GeH3Cl (No. 36), at 2 GPa / r2SCAN+D3(BJ)-ATM / electron effective mass 0.51 m_e